rhombohedral Cd$_{4}$HgSSe$_{4}$ (R3m), on the lattice of HgZn4SSe4 by HSE06 hybrid DFT -> calculated minimum direct band gap 1.323 eV
Cs6O2ClBr (Cmmm), on the lattice of Rb6O2ClBr by GGA-PBEsol -> calculated minimum direct band gap 0.817 eV